buckled-dimer Si0.5Ge0.5(100)p(2×2) surface without adsorbates, Si atom (bonded to 3 Cl and Si) of intact adsorbed Si2Cl6, surface coverage 0.82 nm⁻²
functional: r²SCAN ΔSCF on r²SCAN+rVV10 geometries
remark: not checked against measurements; one random arrangement of the alloy; at best metastable, as a reacted form is lower
chemical shift ΔE_b of the silicon 2p3/2 binding energy relative to silicon bonded to 3 chlorine atoms and to silicon in Si2Cl6 vapour: -2.34 eV
initial-state Si 2p3/2 binding energy shift with respect to Si bound to 3 Cl and another Si in gaseous Si2Cl6: -0.56 eV
relaxation contribution to the Si 2p3/2 chemical shift, referenced to silicon bonded to 3 Cl and one Si in the free Si2Cl6 molecule: -1.78 eV

a-InGaO (In:Ga = 3:1), O atom (bonded to 3 In and 1 Ga; 2.90 Å from the defect) (the lower in coupling of 2 such) at an O vacancy (charge 0; the missing O was bonded to 3 In and 1 Ga; nearest metals Ga at 1.6 Å, In at 2.0 Å, In at 2.3 Å, In at 2.7 Å and Ga at 3.4 Å)
functional: DFT (r2SCAN)
remark: such values missed their lab check; a learned potential made the glass; it may ionize in a larger cell
electric quadrupole coupling constant C_Q of the O-17 nucleus: -3.13 MHz
quadrupole asymmetry parameter η: 0.72

Rh in Fm-3m, randomly placed Sb atoms on Rh sites, 12.0 per 100 lattice sites, atoms at rest, averaged over directions
functional: r²SCAN + Kubo-Greenwood on PBEsol geometries
residual (zero-temperature) resistivity: 48.0 micro-ohm cm
concentration-normalised residual resistivity of the defects: 4.0 μΩ cm per % of sites

reaction Ru(cod)(CO)3* → Ru(cyclo[CCH2CH2CHCHCH2CH2CH])(CO)3* + H* on Ru(0001) precovered with 1.3 cod per nm², 1.59 nm² cell, cod: 1,5-cyclooctadiene
functional: harmonic transition-state theory on rev-vdW-DF2
remark: this method missed its lab check on clean surfaces' barriers; an adsorbed state may be short-lived; only an estimate, as no saddle converged; may be too fast, as any rise to the separated fragments isn't counted
log10 k_fwd (s⁻¹) at 200 °C: 7.8
log10 k_fwd (s⁻¹) at 300 °C: 8.7
log10 k_fwd (s⁻¹) at 400 °C: 9.3

cubic scandium sesquioxide, complex formed by a Zr substitutional on Sc and an O vacancy, most stable configuration of each charge state
functional: hybrid DFT (HSE06)
remark: not checked against measurements
relaxation volume (charge state +1, electron reservoir at the VBM): 1.5 Å^3
relaxation volume for q = +1, E_F at the CBM: 2.8 Å^3
min. slope of formation energy vs. (001) biaxial tensile strain across orientational variants of the defect, q = +1, E_F = VBM: -33 meV/%
largest (most positive) strain derivative of the formation energy among defect orientations, (001) biaxial tension, charge state +1, Fermi level at the valence band maximum: -8 meV/%
strain derivative of the defect formation energy for uniaxial stress along [110] (tensile strain positive), charge state +1, E_F at the VBM, minimum over defect orientations: -14 meV/%
upper limit over orientations of the formation energy vs. tensile strain slope, uniaxial stress along [110], charge +1, Fermi energy at the valence band edge: 4 meV/%

Si2N2O in Cmc21, F on O's site next to P on Si's site, in its lowest form at each charge
functional: hybrid DFT (HSE06)
remark: not checked against measurements
change in defect formation energy at -1.5% volumetric strain under hydrostatic deformation, charge state 0: 112 meV
change in defect formation energy at +1.5% volumetric strain under hydrostatic deformation, charge state 0: -106 meV
ΔE_form (-2% biaxial strain, (001) plane, q = 0): 319 meV
ΔE_form (+2% biaxial strain, (001) plane, q = 0): -339 meV
ΔE_f (q = 0) at -1% strain under uniaxial stress along [100]: 36 meV
ΔE_f (q = 0) at +1% strain under uniaxial stress along [100]: -48 meV

zinc-blende BP in F-43m, Ba on B's site
functional: hybrid DFT (HSE06)
remark: not converged with the cell's size; not checked against measurements
(1+/0) CTL above the VBM: 0.52 eV
(1+/0) CTL below the CBM: 1.44 eV

β-Si3N4(10-10) functionalized with NH2 at 4.5/nm² and NH at 4.5/nm², band of the Si-N stretch of NH2 bonded to Si (mixed with the motion of the slab's own bonds; 6 modes per cell) at the reacting site before the step N-H* + HfCl4 → N-HfCl3* + HCl, 1.3 nm² surface cell
functional: r²SCAN+rVV10
remark: such values missed their lab check in r2SCAN+rVV10
harmonic band position averaged over modes with intensities as weights: 863 cm^-1
harmonic freq. (deuterated, H → D): 832 cm^-1

W diffusion along the Rh(111)/Si-terminated 3C-SiC(111) coincidence interface, 4:3 supercell match, relative rotation 30°, with the strain (0.7% and 0.7%) applied to SiC
functional: RPBE
remark: the same calculation in r2SCAN missed its lab check; an idealized interface
ΔE_sub of W relative to the most stable W state there: 0.00 eV
energy of the W_Rh–v_Rh pair above the most favourable W configuration there: 1.22 eV

the reaction Si3H8* → SiH3SiHSiH3* + H* on Ni-terminated δ-Ni2Si(100) (axes b < a < c) precovered with 5.7 CO per nm², 1.05 nm² cell
functional: rev-vdW-DF2
silicon-hydrogen distance in the activated complex (bond being broken): 1.74 Å
abs(ν_imag) at the TS, rigid slab: 97 cm^-1
net Bader charge of the adsorbate at the transition state: 0.14 e
zero-point energy contribution to the forward activation barrier: -0.02 eV

VAl3 (vanadium trialuminide) in I4/mmm, #139, D0₂₂, uniaxial tension along [100], other stresses relaxed
functional: DFT (r2SCAN)
remark: run without spin, though a magnetic state lies lower at the highest stress
d(V–Al) of the most stretched bond at tensile strain ε = 12.5%: 2.995 Å

perovskite (BaZrO3)_8 containing 1 substitutional Ce at Zr positions, sp. gr. R-3, zero applied stress, pseudo-cubic basis with c ≥ b ≥ a
functional: DFT (PBEsol)
remark: the same calculation in r2SCAN+rVV10 missed its lab check
polar soft-mode frequency ω_SM along a: 92 cm^-1
soft-mode wavenumber along b: 92 cm^-1
wavenumber of the soft transverse optical phonon polarised along c: 92 cm^-1
relative weight of the soft mode in the phonon part of the permittivity (E ∥ a): 0.11
soft-mode share of the b-axis lattice permittivity: 0.11
soft-mode share of the c-axis lattice permittivity: 0.11

reactant complex of the gas-phase reaction Mo(cyclo[CH2CHCHCHCHCHCH])(CO)2 + Si(OH)(OSiH3)3 → MoH(OSi(OSiH3)3)(cyclo[CH2CHCHCHCHCHCH])(CO)2, singlet; second reactant: a molecular model of a lone silanol; surface modeled: silica
functional: PBE0-D3(BJ)//ωB97X-D3(BJ)
remark: not checked against measurements
H − H(separated reactants) at 298 K: -137.9 kJ mol⁻¹

Al-terminated NiAl(100) with an adlayer of NO, supercell area of 1.0 nm²
functional: rev-vdW-DF2
remark: not checked against measurements; the surface itself rearranges; a forced packing, past saturation
E_ads per adsorbate at 14.1 nm⁻² (average, negative = bound): -2.18 eV

amorphous In-Ga-Zn oxide (In:Ga:Zn = 1:1:2), O atom (neighbours Zn at 1.86 Å (which has 3 O), Ga at 1.87 Å (4 O), Ga at 1.89 Å (4 O); 3.33 Å from the defect) at an O vacancy (charge +2; the missing O was bonded to 2 In and 1 Ga; nearest metals In at 2.3 Å, In at 2.3 Å, Ga at 3.2 Å, Ga at 3.3 Å and Ga at 3.3 Å), 1 eV broadening, energy scale calibrated to ZnO's measured peak
functional: LAK with a full core hole on r²SCAN geometries
remark: such values missed their lab check; a learned potential made the glass; includes a lasting rearrangement of the glass
leading-edge position of the O K-edge XAS at σ_abs = 0.25 Mb: 532.23 eV
O K-edge XAS centroid (528–548 eV): 538.71 eV
O K-edge XANES peak energy (peak 1 of 4): 534.3 eV
absorption peak position E_peak at the O K edge (peak 2 of 4): 535.4 eV
E_peak (O K-edge absorption, peak 3 of 4): 537.9 eV
O K-edge NEXAFS peak position (4th of 4): 545.5 eV

fluorinated In2O3(111) surface of the bixbyite phase at a F coverage of 3.4 nm⁻², ligand transfer F* + HBr → Br* + HF, which hands Br to a top In atom (originally bonded to 3 O and 3 F), 1.78 nm² supercell
functional: ωB97M-V//r²SCAN+rVV10
remark: not checked against measurements; the reagent may bind far more strongly at the surface's O
ΔE_ads before reaction (negative if bound): -0.25 eV

freestanding (010)-oriented Hf0.5Zr0.5O2 thin film 4 cation layers thick, cut from the ferroelectric orthorhombic Pca2_1 phase, P ∥ c, alt. Hf/Zr planes, O swapped for 2 F on both sides, 2× per side per 27 Å²
functional: r²SCAN+rVV10
remark: not checked against measurements; it may have no barrier to the lower form; only metastable
E − E_min (E_min: lowest energy found for this film): 147 meV per cation

oxygen vacancy near the interface of silicon (111) with SiO2, at a depth of 0.6 Å in amorphous SiO2 from interface 1, 2-fold coordinated by Si
functional: hybrid DFT (HSE06)
remark: one site in one model; shallow levels aren't counted
thermodynamically stable charge state across the entire band gap of Si: 0.00 e

wurtzite AlN in P63mc, Zn on Al's site next to Zr on Al's site, charge +1, spin 1/2, about Cs symmetry, nucleus: Al with 4 N at 1.87 to 1.90 Å, 1.9 Å from the atom with the most spin, mean of 2 alike
functional: DD-PBE0 on HSE06 geometries
²⁷Al quadrupolar coupling constant: 4.91 MHz
atomic spin population (Voronoi partitioning): -0.003 electrons

amorphous InGaZnO_x (In/Ga/Zn molar ratio 5/1/6), In atom (neighbours O at 2.13, 2.14, 2.16, 2.19, 2.31 and 2.35 Å; nearest metal Zn at 3.00 Å; 5.01 Å from the defect) at an O vacancy holding one H (charge 0; as H on metal; the missing O was bonded to 2 In and 2 Zn; nearest metals In at 1.7 Å, In at 2.1 Å, Zn at 2.5 Å, Zn at 2.7 Å and Zn at 2.9 Å)
functional: HSE06 on r²SCAN geometries
remark: a learned potential made the glass; it may ionize in a larger cell; this form is never the stable one in HSE06
N_s↑ − N_s↓ in the atom's PAW sphere: 0.002 electrons
p spin population ρ_p inside the atom's PAW sphere: 0.001 electrons
d-orbital spin population in the atom's PAW sphere: 0.001 electrons

reaction in which H2O2 oxidises the Ge–Ge bond of the germanium model fragment GeH2(GeH3)-GeH3 in an aqueous medium, oxidation by a one-step mechanism, 1 mol dm⁻³ etchant, 6 explicit water molecules added
functional: ωB97M-V/C-PCM//B3LYP-D4
remark: this method missed its lab check; the change with temperature is unreliable; ωB97M-V's barriers for Ge and SiGe are far above those from measured etch rates
log10 of the per-bond transition state theory rate in s⁻¹ at 80 °C in 1 M etchant: -15.9

alpha-aluminum(III) oxide in R-3c, #167, interstitial Cu, μ_tot(q = 0) = 1 μB, μ_tot(q = -1) = 0 μB, q = 0 in a metastable atomic configuration
functional: HISS
remark: one charge is never the lowest (negative U); this method missed its lab check
(0/1-) CTL above the VBM: 7.36 eV
(0/1-) CTL below the CBM: 2.08 eV

ZnEt2 adsorbed on GaN(0001), with three F for every four top Ga atoms, undissociated, 0.95 molecules/nm²
functional: ωB97M-V//r²SCAN+rVV10
remark: not checked against measurements; the slab has an unscreened polarization field; at best metastable, as a reacted form is lower in r2SCAN+rVV10; a bond of the surface opens
adsorption energy E_ads (negative = exothermic): -2.34 eV

h-boron nitride in P63/mmc, #194, complex formed by a Mg substitutional on B and a N-on-B antisite, at the measured lattice, charge +2, spin 1/2, about C1 symmetry, nucleus: N with 2 B at 1.43 Å and 1 Mg at 1.97 Å, with the most spin
functional: hybrid DFT (HSE06)
¹⁴N HFC principal value A_ii (lowest in magnitude): 5.31 MHz
¹⁴N HFC principal value A_ii (second largest in magnitude): 6.82 MHz
largest-magnitude principal value of the ¹⁴N hyperfine tensor: 106 MHz
core-polarization correction to the ¹⁴N Fermi-contact hyperfine coupling: -32.8 MHz